Relaxed structures from a DFT study of Be on Ga's site next to Zn on Ga's site in Ga2O3 (C2/m)

They can include metastable forms and reference structures, such as a clean host or a free molecule. Learned potentials proposed many of the starting structures, and made any amorphous part.

A periodic cell (BeGa66O102Zn), relaxed in HSE06:
170
Lattice="-3.3664 -4.563 -11.2802 -1.3865 -12.168 5.6401 -10.8923 6.084 -5.6401" pbc="T T T"
Ga -13.556 1.52 -15.268
O -13.121 -4.566 -13.454
O -13.101 -1.517 -13.496
O -13.129 1.52 -13.487
Ga -10.187 -3.027 -12.962
Ga -10.188 0.028 -12.95
O -9.211 -4.555 -12.667
O -9.208 -1.505 -12.655
Ga -13.442 -6.092 -12.276
Ga -13.445 -3.023 -12.335
Ga -13.44 0.002 -12.334
O -11.544 -3.009 -11.678
O -11.542 0.013 -11.655
O -11.545 -5.997 -11.577
O -5.406 -4.559 -11.644
O -13.627 -7.578 -10.934
O -7.461 -6.07 -10.916
O -7.45 -3.028 -10.919
O -13.606 -1.509 -10.939
O -13.579 -4.582 -10.847
Zn -11.643 -7.722 -10.331
Ga -11.666 -4.465 -10.283
Ga -11.699 -1.458 -10.273
Ga -11.717 -10.652 -10.226
Ga -5.576 -6.084 -10.234
Ga -5.566 -3.037 -10.24
Ga -11.71 1.546 -10.237
O -9.771 -4.526 -9.955
O -9.749 -7.589 -9.857
O -3.666 -6.083 -9.905
O -9.786 -1.505 -9.916
O -9.797 1.524 -9.898
Ga -8.8 -9.118 -9.611
Ga -8.818 -6.061 -9.616
Ga -8.795 -3.018 -9.635
Ga -8.802 0.012 -9.616
O -12.078 -2.955 -9.151
O -12.042 -12.185 -9.08
O -12.092 -9.195 -9.051
O -5.917 -7.606 -9.072
O -5.91 -4.555 -9.072
O -5.922 -1.523 -9.068
O -12.046 0.022 -9.078
O -12.053 3.052 -9.072
O -11.74 -5.542 -8.476
O -8.351 -12.157 -7.844
O -8.381 -9.1 -7.823
O -8.35 -6.056 -7.839
O -8.424 -3.081 -7.834
O -8.384 -0.029 -7.829
O -10.995 -4.816 -7.417
Ga -11.744 -3.059 -7.378
Ga -5.455 -10.646 -7.296
Ga -11.589 -9.077 -7.312
Ga -5.473 -7.607 -7.293
Ga -5.375 -4.556 -7.321
Ga -5.447 -1.513 -7.293
Ga -11.588 -0.032 -7.301
Ga -11.597 3.026 -7.298
O -4.465 -12.162 -7.008
O -10.602 -10.618 -6.994
O -4.47 -9.123 -6.998
O -10.705 -7.507 -6.959
Be -11.674 -6.264 -6.987
O -4.456 -6.1 -7.014
O -4.436 -3.02 -7.014
O -10.652 -1.604 -7.021
O -10.613 1.498 -7.001
O -10.61 4.546 -7
Ga -8.681 -13.681 -6.693
Ga -8.697 -10.632 -6.683
Ga -8.784 -7.579 -6.695
Ga -8.499 -4.582 -6.675
Ga -2.523 -3.029 -6.695
Ga -8.729 -1.544 -6.67
Ga -8.698 1.509 -6.678
O -6.791 -13.683 -6.006
O -6.805 -10.632 -6.004
O -12.938 -9.134 -5.998
O -6.818 -7.585 -6
O -12.9 -6.133 -5.987
O -6.712 -4.555 -6.005
O -6.807 -1.545 -6.002
O -6.805 1.494 -6.008
O -8.846 -12.159 -5.272
O -8.864 -9.101 -5.272
O -8.853 -6.036 -5.311
O -2.709 -4.565 -5.279
O -8.855 -3.091 -5.306
O -2.708 -1.519 -5.282
O -8.866 -0.032 -5.266
O -8.857 3.023 -5.277
Ga -6.964 -12.164 -4.591
Ga -6.973 -9.116 -4.604
Ga -13.09 -7.596 -4.602
Ga -6.928 -6.105 -4.593
Ga -6.93 -3.033 -4.577
Ga -6.962 -0.011 -4.594
Ga -6.961 3.035 -4.604
O -11.152 -4.554 -4.402
O -5.046 -15.212 -4.273
O -5.057 -12.164 -4.263
O -5.053 -9.115 -4.268
O -5.025 -6.091 -4.262
O -5.029 -3.041 -4.26
O -11.177 -1.525 -4.269
O -5.047 -0.009 -4.27
O -11.188 1.515 -4.258
O -11.18 -7.607 -4.244
Ga -4.057 -13.69 -3.996
Ga -4.079 -10.639 -3.964
Ga -10.197 -9.125 -3.969
Ga -4.035 -7.612 -3.978
Ga -10.201 -6.08 -4.004
Ga -4.041 -4.565 -3.977
Ga -10.19 -3.043 -3.978
Ga -4.04 -1.52 -3.98
Ga -10.201 -0.003 -3.953
Ga -10.203 3.043 -3.986
O -7.276 -4.571 -3.461
O -7.306 -10.641 -3.436
O -7.313 -7.599 -3.435
O -7.306 -1.529 -3.418
O -7.299 1.513 -3.447
O -3.569 -13.675 -2.226
O -3.617 -10.635 -2.194
O -9.741 -9.143 -2.196
O -3.578 -7.62 -2.201
O -9.769 -6.092 -2.232
O -3.604 -4.562 -2.197
O -9.721 -3.037 -2.207
O -3.6 -1.525 -2.2
O -3.599 1.523 -2.206
Ga -6.84 -10.657 -1.661
Ga -6.851 -7.608 -1.658
Ga -6.827 -4.586 -1.681
Ga -6.854 -1.509 -1.628
O -5.838 -12.168 -1.37
O -5.866 -9.129 -1.369
O -5.833 -6.103 -1.389
O -11.977 -4.565 -1.389
O -5.875 -3.044 -1.355
Ga -3.892 -12.172 -1.052
Ga -10.081 -7.61 -1.054
Ga -10.063 -4.571 -1.051
Ga -3.967 -9.129 -1.026
Ga -3.928 -6.091 -1.045
Ga -3.947 -3.042 -1.037
Ga -3.93 -0.001 -1.049
O -2.068 -9.138 -0.361
O -8.193 -7.632 -0.367
O -2.041 -6.1 -0.362
O -8.192 -4.685 -0.44
O -2.048 -3.048 -0.358
O -10.25 -6.104 0.349
O -4.093 -10.66 0.368
O -4.099 -7.615 0.369
O -4.092 -4.572 0.364
Ga -2.201 -10.671 1.03
Ga -2.208 -4.564 1.046
Ga -2.205 -7.61 1.052
O -6.429 -9.133 1.367
O -6.422 -6.08 1.366
Ga -5.443 -10.656 1.658
Ga -5.45 -7.604 1.661
O -2.53 -12.164 2.214
O -2.516 -9.14 2.199
O -2.545 -6.086 2.207
Ga -2.074 -12.175 3.986
Ga -2.075 -9.126 3.979

A periodic cell (BeGa66O102Zn, charge -1, net moment 1 μB), relaxed in HSE06:
170
Lattice="-3.3664 -4.563 -11.2802 -1.3865 -12.168 5.6401 -10.8923 6.084 -5.6401" pbc="T T T"
Ga -13.564 1.519 -15.26
O -13.131 -4.556 -13.469
O -13.119 -1.517 -13.483
O -13.132 1.513 -13.481
Ga -10.193 -3.016 -12.945
Ga -10.199 0.055 -12.939
O -9.219 -1.487 -12.65
O -9.215 -4.544 -12.645
Ga -13.44 -6.094 -12.294
Ga -13.455 -3.033 -12.328
Ga -13.456 0.004 -12.322
O -5.408 -4.56 -11.657
O -11.551 -3.014 -11.656
O -11.56 -5.982 -11.628
O -11.553 0.011 -11.645
O -13.658 -7.582 -10.948
O -7.454 -6.073 -10.922
O -13.605 -4.564 -10.877
O -7.469 -3.039 -10.914
O -13.608 -1.522 -10.915
Ga -11.693 -4.521 -10.272
Ga -11.716 -10.631 -10.218
Zn -11.704 -7.638 -10.2
Ga -5.572 -6.084 -10.241
Ga -5.578 -3.041 -10.239
Ga -11.709 -1.509 -10.232
Ga -11.713 1.53 -10.239
O -9.742 -7.589 -9.875
O -3.665 -6.086 -9.908
O -9.797 -4.579 -9.886
O -9.792 -1.526 -9.915
O -9.801 1.512 -9.895
Ga -8.805 -9.117 -9.612
Ga -8.777 -6.088 -9.592
Ga -8.811 -3.049 -9.614
Ga -8.811 -0.006 -9.613
O -12.034 -12.178 -9.074
O -5.912 -7.608 -9.081
O -5.912 -4.561 -9.08
O -12.02 -3.038 -9.083
O -5.915 -1.519 -9.073
O -12.046 -0.001 -9.074
O -12.047 3.048 -9.087
O -12.104 -9.206 -9.026
O -11.984 -5.963 -8.816
O -8.359 -12.154 -7.841
O -8.373 -9.104 -7.826
O -8.281 -6.072 -7.829
O -8.379 -3.063 -7.835
O -8.367 -0.017 -7.835
Ga -5.463 -10.648 -7.302
Ga -11.578 -9.015 -7.303
Ga -5.483 -7.603 -7.296
Ga -5.468 -4.559 -7.299
Ga -11.564 -3.161 -7.304
Ga -5.436 -1.511 -7.297
Ga -11.583 -0.05 -7.299
Ga -11.596 3.021 -7.312
Be -11.523 -6.064 -7.071
O -4.473 -12.165 -7.02
O -10.61 -10.587 -6.985
O -4.481 -9.122 -7.004
O -10.668 -7.444 -7.011
O -4.483 -6.086 -7.009
O -10.641 -4.706 -6.973
O -4.463 -3.042 -7.014
O -10.613 -1.584 -7.012
O -10.614 1.493 -7.008
O -10.613 4.544 -7.006
Ga -8.692 -13.679 -6.691
Ga -8.706 -10.626 -6.683
Ga -8.762 -7.569 -6.694
Ga -8.739 -4.587 -6.677
Ga -2.539 -3.036 -6.701
Ga -8.7 -1.54 -6.676
Ga -8.696 1.509 -6.675
O -6.802 -13.688 -6.011
O -6.81 -10.64 -6.005
O -12.937 -9.117 -6.004
O -6.815 -7.604 -5.994
O -12.851 -6.079 -6.042
O -6.802 -4.551 -5.996
O -6.794 -1.52 -6.006
O -6.792 1.507 -6.005
O -8.855 -12.164 -5.27
O -8.868 -9.113 -5.268
O -8.844 -6.083 -5.258
O -2.714 -4.565 -5.275
O -8.852 -3.041 -5.268
O -2.697 -1.512 -5.297
O -8.854 -0.007 -5.265
O -8.854 3.027 -5.269
Ga -6.974 -12.161 -4.595
Ga -6.98 -9.109 -4.6
Ga -13.071 -7.59 -4.64
Ga -6.961 -6.082 -4.597
Ga -6.954 -3.044 -4.593
Ga -6.95 -0.004 -4.592
Ga -6.95 3.044 -4.597
O -5.058 -15.218 -4.269
O -5.068 -12.163 -4.274
O -5.061 -9.114 -4.271
O -11.176 -7.616 -4.256
O -5.043 -6.081 -4.27
O -5.034 -3.034 -4.273
O -11.181 -1.52 -4.264
O -5.031 0.002 -4.274
O -11.188 1.519 -4.267
O -11.17 -4.553 -4.243
Ga -4.076 -13.692 -4.007
Ga -4.092 -10.638 -3.985
Ga -10.2 -9.136 -3.966
Ga -4.062 -7.602 -3.979
Ga -10.201 -6.088 -3.981
Ga -4.057 -4.559 -3.979
Ga -10.185 -3.035 -3.962
Ga -4.036 -1.517 -3.993
Ga -10.199 0.001 -3.968
Ga -10.202 3.042 -3.981
O -7.303 -10.639 -3.432
O -7.298 -7.6 -3.425
O -7.281 -4.561 -3.434
O -7.284 -1.518 -3.427
O -7.287 1.521 -3.438
O -3.596 -13.687 -2.235
O -3.584 -10.645 -2.227
O -9.748 -9.142 -2.192
O -3.594 -7.608 -2.208
O -9.763 -6.099 -2.206
O -3.605 -4.56 -2.203
O -9.709 -3.033 -2.196
O -3.605 -1.522 -2.209
O -3.604 1.528 -2.209
Ga -6.825 -10.655 -1.658
Ga -6.837 -7.61 -1.651
Ga -6.846 -4.574 -1.651
Ga -6.852 -1.505 -1.636
O -5.821 -12.166 -1.38
O -5.838 -9.131 -1.375
O -5.838 -6.093 -1.375
O -11.987 -4.569 -1.374
O -5.869 -3.038 -1.36
Ga -3.857 -12.17 -1.067
Ga -3.933 0.002 -1.052
Ga -3.921 -9.132 -1.05
Ga -10.08 -7.608 -1.04
Ga -3.932 -6.087 -1.045
Ga -10.061 -4.562 -1.034
Ga -3.949 -3.04 -1.043
O -2.033 -9.138 -0.375
O -8.184 -7.636 -0.362
O -2.04 -6.098 -0.366
O -8.2 -4.667 -0.402
O -2.047 -3.049 -0.37
O -4.079 -10.656 0.346
O -4.091 -7.615 0.362
O -10.254 -6.11 0.364
O -4.092 -4.572 0.361
Ga -2.172 -10.67 1.001
Ga -2.201 -7.619 1.042
Ga -2.208 -4.567 1.039
O -6.415 -9.131 1.365
O -6.418 -6.082 1.371
Ga -5.419 -10.649 1.646
Ga -5.438 -7.602 1.658
O -2.534 -12.172 2.189
O -2.537 -9.141 2.192
O -2.548 -6.088 2.2
Ga -2.076 -12.177 3.964
Ga -2.082 -9.133 3.969

A periodic cell (BeGa66O102Zn, charge -2), relaxed in HSE06:
170
Lattice="-3.3664 -4.563 -11.2802 -1.3865 -12.168 5.6401 -10.8923 6.084 -5.6401" pbc="T T T"
Ga -13.572 1.519 -15.262
O -13.097 -4.568 -13.477
O -13.111 -1.522 -13.488
O -13.12 1.513 -13.488
Ga -10.206 -3.019 -12.933
Ga -10.208 0.047 -12.938
O -9.22 -1.488 -12.661
O -9.214 -4.544 -12.647
Ga -13.427 -6.085 -12.303
Ga -13.427 -3.047 -12.316
Ga -13.46 -0.002 -12.327
O -5.406 -4.561 -11.657
O -11.553 -3.02 -11.651
O -11.561 0.012 -11.652
O -11.546 -6.079 -11.612
O -13.596 -7.599 -10.899
O -7.462 -6.084 -10.924
O -13.59 -4.573 -10.901
O -7.459 -3.033 -10.926
O -13.612 -1.519 -10.917
Ga -11.713 -10.63 -10.233
Ga -5.579 -6.087 -10.234
Ga -5.574 -3.038 -10.236
Ga -11.712 -1.537 -10.242
Ga -11.717 1.523 -10.241
Ga -11.727 -7.564 -10.135
Ga -11.713 -4.619 -10.116
O -9.798 -7.613 -9.943
O -3.66 -6.088 -9.921
O -9.779 -4.564 -9.914
O -9.801 -1.52 -9.938
O -9.802 1.51 -9.906
Ga -8.811 -9.119 -9.614
Ga -8.809 -6.097 -9.598
Ga -8.803 -3.035 -9.613
Ga -8.815 -0.009 -9.611
O -12.04 -12.159 -9.079
O -12.052 -9.127 -9.063
O -5.874 -7.624 -9.09
O -5.892 -4.561 -9.083
O -12.056 -3.041 -9.078
O -5.879 -1.507 -9.084
O -12.046 -0.01 -9.081
O -12.047 3.048 -9.096
O -12.007 -6.1 -8.95
O -8.215 -6.18 -7.898
O -8.29 -2.97 -7.885
O -8.364 -12.152 -7.839
O -8.383 -9.118 -7.835
O -8.368 0 -7.837
Ga -5.446 -10.653 -7.3
Ga -11.574 -9.011 -7.288
Ga -5.474 -7.614 -7.299
Be -11.514 -6.079 -7.346
Ga -5.494 -4.567 -7.284
Ga -11.575 -3.164 -7.297
Ga -5.434 -1.511 -7.299
Ga -11.581 -0.051 -7.305
Ga -11.595 3.025 -7.324
O -10.733 -4.728 -7.06
O -4.457 -12.175 -7.01
O -10.622 -10.59 -7.008
O -4.456 -9.133 -7.015
O -10.661 -7.459 -7.041
O -4.478 -6.091 -7.024
O -4.472 -3.05 -7.023
O -10.617 -1.584 -7.015
O -10.615 1.497 -7.015
O -10.611 4.548 -7.008
Ga -8.691 -13.679 -6.687
Ga -8.708 -10.624 -6.678
Ga -8.759 -7.55 -6.703
Zn -8.768 -4.593 -6.748
Ga -2.561 -3.046 -6.688
Ga -8.688 -1.556 -6.686
Ga -8.692 1.51 -6.677
O -6.794 -13.683 -6.019
O -6.798 -10.652 -6.011
O -12.943 -9.131 -6.014
O -6.789 -7.639 -5.993
O -12.894 -6.098 -6.05
O -6.772 -1.489 -5.999
O -6.785 1.527 -6.008
O -6.739 -4.56 -5.931
O -8.854 -12.167 -5.27
O -8.862 -9.146 -5.271
O -2.723 -4.569 -5.277
O -2.712 -1.533 -5.29
O -8.844 0.022 -5.27
O -8.85 3.042 -5.272
O -8.827 -6.183 -5.232
O -8.834 -2.941 -5.231
Ga -13.074 -7.578 -4.665
Ga -6.956 -12.156 -4.603
Ga -6.964 -9.107 -4.607
Ga -6.976 -6.071 -4.613
Ga -6.972 -3.055 -4.605
Ga -6.945 -0.005 -4.594
Ga -6.951 3.045 -4.597
O -5.046 -15.212 -4.287
O -5.041 -12.163 -4.285
O -5.04 -9.126 -4.275
O -11.186 -7.624 -4.252
O -5.046 -6.087 -4.251
O -11.156 -4.552 -4.254
O -5.042 -3.029 -4.253
O -11.186 -1.514 -4.252
O -5.027 0.012 -4.269
O -11.175 1.512 -4.274
Ga -4.066 -13.69 -3.989
Ga -4.056 -10.643 -3.985
Ga -10.198 -9.138 -3.976
Ga -4.062 -7.604 -3.976
Ga -10.193 -6.096 -4.009
Ga -4.073 -4.559 -3.982
Ga -10.174 -3.029 -3.973
Ga -4.044 -1.515 -3.989
Ga -10.183 -0.004 -3.975
Ga -10.201 3.04 -3.981
O -7.281 -10.64 -3.436
O -7.273 -7.609 -3.424
O -7.313 -4.561 -3.411
O -7.269 -1.508 -3.418
O -7.282 1.529 -3.436
O -3.619 -13.712 -2.221
O -3.607 -10.628 -2.217
O -9.748 -9.137 -2.197
O -3.607 -7.601 -2.199
O -9.76 -6.093 -2.209
O -3.603 -4.559 -2.204
O -9.735 -3.036 -2.187
O -3.597 -1.512 -2.208
O -3.601 1.532 -2.208
Ga -6.814 -10.653 -1.659
Ga -6.831 -7.602 -1.656
Ga -6.846 -4.556 -1.646
Ga -6.839 -1.508 -1.636
O -5.812 -12.165 -1.38
O -5.844 -9.121 -1.358
O -5.85 -6.077 -1.355
O -11.984 -4.569 -1.364
O -5.849 -3.036 -1.368
Ga -3.844 -12.171 -1.076
Ga -10.079 -7.607 -1.051
Ga -3.929 -9.128 -1.04
Ga -3.935 -6.08 -1.043
Ga -10.062 -4.567 -1.048
Ga -3.936 -3.034 -1.047
Ga -3.934 0.006 -1.048
O -2.046 -9.118 -0.364
O -8.185 -7.608 -0.366
O -2.041 -6.09 -0.368
O -8.193 -4.581 -0.358
O -2.043 -3.049 -0.378
O -4.085 -10.639 0.351
O -4.097 -7.598 0.371
O -10.242 -6.09 0.369
O -4.094 -4.566 0.369
Ga -2.158 -10.685 0.97
Ga -2.2 -7.624 1.044
Ga -2.197 -4.576 1.035
O -6.421 -9.122 1.371
O -6.43 -6.081 1.37
Ga -5.416 -10.64 1.649
Ga -5.442 -7.598 1.663
O -2.531 -12.168 2.187
O -2.53 -9.149 2.189
O -2.541 -6.093 2.204
Ga -2.079 -12.175 3.959
Ga -2.078 -9.136 3.961

A periodic cell (BeGa66O102Zn), relaxed in DD-r2SCAN (26.5% exact exchange):
170
Lattice="-3.3153 -4.5262 -11.2031 -1.3831 -12.0698 5.6015 -10.7797 6.0349 -5.6015" pbc="T T T"
Ga -13.398 1.509 -15.163
O -12.967 -4.527 -13.362
O -12.949 -1.503 -13.405
O -12.976 1.51 -13.395
Ga -10.075 -3.001 -12.875
Ga -10.078 0.029 -12.863
O -9.102 -4.517 -12.586
O -9.099 -1.491 -12.573
Ga -13.292 0.005 -12.25
Ga -13.292 -6.041 -12.192
Ga -13.297 -2.998 -12.25
O -5.333 -4.521 -11.562
O -11.414 -2.982 -11.595
O -11.413 0.015 -11.573
O -11.415 -5.946 -11.494
O -13.483 -7.515 -10.86
O -7.364 -3.002 -10.851
O -13.463 -1.495 -10.867
O -7.376 -6.02 -10.847
O -13.434 -4.542 -10.775
Zn -11.521 -7.653 -10.251
Ga -11.591 -10.565 -10.159
Ga -5.509 -6.033 -10.166
Ga -11.537 -4.428 -10.212
Ga -5.499 -3.012 -10.172
Ga -11.573 -1.446 -10.203
Ga -11.585 1.534 -10.169
O -9.661 -4.485 -9.888
O -9.642 -7.527 -9.789
O -3.618 -6.032 -9.836
O -9.68 -1.49 -9.849
O -9.691 1.514 -9.829
Ga -8.715 -6.011 -9.552
Ga -8.689 -2.989 -9.571
Ga -8.698 0.015 -9.552
Ga -8.697 -9.045 -9.547
O -11.954 -2.93 -9.087
O -11.923 -12.086 -9.019
O -11.973 -9.122 -8.987
O -5.855 -7.544 -9.011
O -5.849 -4.517 -9.01
O -5.861 -1.509 -9.006
O -11.926 0.023 -9.016
O -11.934 3.028 -9.011
O -11.602 -5.499 -8.421
O -8.251 -12.059 -7.793
O -8.278 -9.029 -7.773
O -8.251 -6.007 -7.788
O -8.325 -3.054 -7.783
O -8.285 -0.027 -7.778
O -10.859 -4.772 -7.364
Ga -5.382 -13.577 -7.252
Ga -11.473 -9.005 -7.261
Ga -5.323 -4.518 -7.271
Ga -11.622 -3.034 -7.327
Ga -11.472 -0.03 -7.253
Ga -5.397 -10.559 -7.248
Ga -5.415 -7.544 -7.245
Ga -5.389 -1.498 -7.245
Ga -11.482 3.003 -7.25
O -4.409 -12.062 -6.962
O -10.488 -10.533 -6.95
O -4.415 -9.049 -6.952
O -4.404 -6.049 -6.969
O -4.383 -2.994 -6.97
O -10.537 -1.589 -6.976
O -10.5 1.487 -6.957
O -10.497 4.51 -6.956
O -10.584 -7.452 -6.912
Be -11.546 -6.215 -6.937
Ga -8.682 -7.519 -6.651
Ga -8.586 -13.57 -6.648
Ga -8.602 -10.547 -6.638
Ga -8.423 -4.545 -6.633
Ga -2.488 -3.003 -6.649
Ga -8.634 -1.529 -6.627
Ga -8.604 1.499 -6.633
O -6.715 -13.571 -5.963
O -6.728 -10.546 -5.96
O -12.804 -9.058 -5.954
O -6.744 -7.523 -5.958
O -6.644 -4.517 -5.962
O -6.733 -1.531 -5.96
O -6.729 1.484 -5.964
O -12.766 -6.078 -5.945
O -8.766 -5.985 -5.279
O -8.771 -3.066 -5.275
O -2.677 -1.505 -5.251
O -8.757 -12.06 -5.241
O -8.774 -9.028 -5.241
O -2.679 -4.526 -5.247
O -8.778 -0.03 -5.235
O -8.768 3 -5.246
Ga -6.894 -12.065 -4.561
Ga -6.903 -9.041 -4.573
Ga -12.962 -7.534 -4.571
Ga -6.861 -6.052 -4.564
Ga -6.893 -0.011 -4.564
Ga -6.891 3.011 -4.574
Ga -6.863 -3.009 -4.55
O -11.043 -4.516 -4.362
O -4.994 -15.088 -4.241
O -5.006 -12.065 -4.232
O -5.003 -9.038 -4.238
O -11.071 -7.544 -4.212
O -4.976 -6.04 -4.232
O -4.979 -3.015 -4.23
O -11.067 -1.511 -4.237
O -4.996 -0.009 -4.24
O -11.078 1.505 -4.227
Ga -4.01 -13.578 -3.968
Ga -3.988 -7.547 -3.951
Ga -10.094 -6.03 -3.975
Ga -3.994 -4.527 -3.951
Ga -3.992 -1.507 -3.954
Ga -10.096 3.02 -3.96
Ga -4.033 -10.551 -3.938
Ga -10.09 -9.05 -3.943
Ga -10.082 -3.016 -3.949
Ga -10.094 -0.001 -3.926
O -7.24 -10.555 -3.412
O -7.249 -7.535 -3.413
O -7.213 -4.532 -3.436
O -7.242 -1.516 -3.397
O -7.235 1.501 -3.424
O -3.525 -13.563 -2.212
O -3.57 -10.546 -2.182
O -9.638 -9.068 -2.183
O -3.534 -7.556 -2.187
O -9.665 -6.041 -2.216
O -3.56 -4.523 -2.184
O -9.618 -3.011 -2.19
O -3.555 -1.512 -2.187
O -3.554 1.511 -2.194
Ga -6.778 -10.569 -1.65
Ga -6.766 -4.546 -1.669
Ga -6.791 -7.544 -1.649
Ga -6.794 -1.496 -1.619
O -5.779 -12.068 -1.365
O -5.807 -9.053 -1.365
O -5.775 -6.052 -1.383
O -11.86 -4.526 -1.382
O -5.816 -3.017 -1.35
Ga -3.852 -12.07 -1.046
Ga -3.927 -9.053 -1.02
Ga -9.984 -7.547 -1.046
Ga -3.889 -6.04 -1.038
Ga -9.965 -4.532 -1.041
Ga -3.908 -3.016 -1.03
Ga -3.891 0.001 -1.043
O -2.044 -9.063 -0.356
O -8.114 -7.568 -0.362
O -2.019 -6.049 -0.357
O -8.112 -4.645 -0.43
O -2.027 -3.022 -0.353
O -10.158 -6.054 0.343
O -4.059 -10.572 0.36
O -4.064 -7.553 0.362
O -4.058 -4.535 0.356
Ga -2.183 -10.583 1.022
Ga -2.188 -7.547 1.044
Ga -2.191 -4.526 1.037
O -6.374 -9.059 1.358
O -6.367 -6.031 1.359
Ga -5.391 -10.569 1.645
Ga -5.398 -7.543 1.649
O -2.519 -12.064 2.198
O -2.505 -9.064 2.184
O -2.533 -6.035 2.192
Ga -2.067 -12.075 3.958

A periodic cell (BeGa66O102Zn, charge -1, net moment 1 μB), relaxed in DD-r2SCAN (26.5% exact exchange):
170
Lattice="-3.3153 -4.5262 -11.2031 -1.3831 -12.0698 5.6015 -10.7797 6.0349 -5.6015" pbc="T T T"
Ga -13.402 1.507 -15.154
O -12.973 -4.519 -13.377
O -12.963 -1.505 -13.391
O -12.976 1.5 -13.388
Ga -10.077 -2.99 -12.856
Ga -10.084 0.056 -12.851
O -9.102 -4.507 -12.56
O -9.106 -1.474 -12.566
Ga -13.288 -6.045 -12.21
Ga -13.303 -3.009 -12.242
Ga -13.304 0.003 -12.237
O -5.333 -4.522 -11.573
O -11.417 -2.989 -11.572
O -11.419 0.01 -11.562
O -11.426 -5.933 -11.544
O -13.511 -7.521 -10.877
O -7.366 -6.023 -10.849
O -13.458 -4.525 -10.806
O -7.38 -3.013 -10.843
O -13.461 -1.509 -10.843
Ga -5.501 -6.034 -10.171
Ga -11.564 -4.482 -10.202
Ga -5.507 -3.016 -10.169
Ga -11.581 -1.496 -10.161
Ga -11.584 1.519 -10.17
Ga -11.587 -10.547 -10.149
Zn -11.576 -7.579 -10.136
O -9.635 -7.526 -9.801
O -3.613 -6.037 -9.837
O -9.688 -4.54 -9.813
O -9.682 -1.513 -9.844
O -9.691 1.501 -9.825
Ga -8.699 -9.043 -9.545
Ga -8.671 -6.037 -9.524
Ga -8.704 -3.023 -9.546
Ga -8.704 -0.005 -9.547
O -11.912 -12.081 -9.012
O -11.982 -9.134 -8.964
O -5.846 -7.547 -9.018
O -5.846 -4.523 -9.017
O -11.897 -3.012 -9.019
O -5.849 -1.506 -9.009
O -11.922 0.001 -9.011
O -11.924 3.025 -9.024
O -11.864 -5.917 -8.761
O -8.256 -12.055 -7.788
O -8.267 -9.031 -7.773
O -8.178 -6.021 -7.775
O -8.273 -3.036 -7.781
O -8.264 -0.015 -7.781
Ga -5.402 -10.562 -7.253
Ga -11.458 -8.941 -7.254
Ga -11.444 -3.134 -7.253
Ga -11.477 2.997 -7.262
Ga -5.422 -7.541 -7.247
Ga -5.406 -4.522 -7.249
Ga -5.374 -1.499 -7.247
Ga -11.464 -0.048 -7.249
O -4.414 -12.066 -6.974
O -4.422 -9.048 -6.958
O -10.546 -7.387 -6.963
Be -11.397 -6.014 -7.017
O -4.425 -6.036 -6.962
O -4.404 -3.017 -6.967
O -10.496 -1.569 -6.966
O -10.497 1.482 -6.962
O -10.496 4.508 -6.961
O -10.494 -10.501 -6.941
O -10.52 -4.662 -6.923
Ga -2.499 -3.012 -6.655
Ga -8.595 -13.568 -6.644
Ga -8.607 -10.54 -6.636
Ga -8.659 -7.508 -6.646
Ga -8.637 -4.548 -6.629
Ga -8.601 -1.526 -6.63
Ga -8.598 1.498 -6.629
O -6.722 -13.577 -5.966
O -6.73 -10.554 -5.959
O -12.799 -9.044 -5.959
O -12.716 -6.029 -5.996
O -6.714 -1.506 -5.96
O -6.713 1.496 -5.96
O -6.736 -7.543 -5.949
O -6.722 -4.513 -5.95
O -2.662 -1.499 -5.263
O -8.762 -12.065 -5.238
O -8.774 -9.039 -5.235
O -8.749 -6.033 -5.223
O -2.679 -4.527 -5.241
O -8.758 -3.015 -5.234
O -8.761 -0.007 -5.233
O -8.761 3.002 -5.236
Ga -6.899 -12.063 -4.563
Ga -6.905 -9.035 -4.568
Ga -12.94 -7.528 -4.607
Ga -6.886 -6.032 -4.563
Ga -6.879 -3.018 -4.56
Ga -6.875 -0.004 -4.561
Ga -6.876 3.019 -4.565
O -5.003 -15.096 -4.237
O -5.012 -12.065 -4.241
O -5.007 -9.039 -4.239
O -11.064 -7.553 -4.223
O -4.988 -6.03 -4.237
O -11.058 -4.516 -4.209
O -4.979 -3.008 -4.24
O -11.068 -1.508 -4.231
O -4.975 0.003 -4.242
O -11.075 1.507 -4.235
Ga -4.023 -13.582 -3.978
Ga -4.041 -10.551 -3.957
Ga -4.009 -7.539 -3.95
Ga -10.091 -6.038 -3.953
Ga -4.005 -4.521 -3.951
Ga -3.983 -1.504 -3.964
Ga -10.092 3.018 -3.952
Ga -10.09 -9.061 -3.938
Ga -10.074 -3.01 -3.934
Ga -10.089 0.001 -3.94
O -7.233 -10.553 -3.407
O -7.229 -7.538 -3.4
O -7.212 -4.523 -3.408
O -7.214 -1.504 -3.401
O -7.218 1.509 -3.413
O -3.549 -13.577 -2.219
O -3.536 -10.559 -2.213
O -9.641 -9.067 -2.177
O -3.546 -7.545 -2.193
O -9.657 -6.049 -2.19
O -3.557 -4.522 -2.188
O -9.604 -3.008 -2.181
O -3.557 -1.508 -2.193
O -3.556 1.517 -2.193
Ga -6.76 -10.568 -1.646
Ga -6.772 -7.547 -1.638
Ga -6.78 -4.536 -1.639
Ga -6.786 -1.493 -1.624
O -5.758 -12.067 -1.372
O -5.776 -9.056 -1.367
O -5.776 -6.043 -1.368
O -11.868 -4.532 -1.366
O -5.806 -3.013 -1.351
Ga -3.815 -12.071 -1.06
Ga -3.877 -9.057 -1.043
Ga -9.979 -7.546 -1.032
Ga -3.889 -6.037 -1.037
Ga -9.962 -4.525 -1.026
Ga -3.906 -3.015 -1.034
Ga -3.89 0.003 -1.043
O -2.008 -9.061 -0.368
O -8.101 -7.573 -0.355
O -2.016 -6.047 -0.359
O -8.117 -4.628 -0.394
O -2.023 -3.023 -0.363
O -4.04 -10.569 0.34
O -4.053 -7.552 0.357
O -10.158 -6.061 0.358
O -4.055 -4.534 0.356
Ga -2.153 -10.582 0.996
Ga -2.181 -7.557 1.034
Ga -2.188 -4.53 1.032
O -6.356 -9.057 1.359
O -6.36 -6.033 1.366
Ga -5.362 -10.562 1.635
Ga -5.382 -7.541 1.648
O -2.521 -12.073 2.176
O -2.524 -9.066 2.178
O -2.533 -6.038 2.186
Ga -2.066 -12.078 3.938
Ga -2.072 -9.059 3.943
